r2SCAN run on ordered In0.5Al0.5P [P-4m2, #115], Cu at the In position (Cu_{In}) finished: r_min(Cu–P), charge state q = 0 = 2.33 Å, Cu displacement from the ideal lattice site, charge state 0 = 0.01 Å, r_min(Cu–P), charge state q = -1 = 2.34 Å, Cu displacement from the ideal lattice site, charge state -1 = 0.01 Å, r_min(Cu–P), charge state q = -2 = 2.32 Å, Cu displacement from the ideal lattice site, charge state -2 = 0.01 Å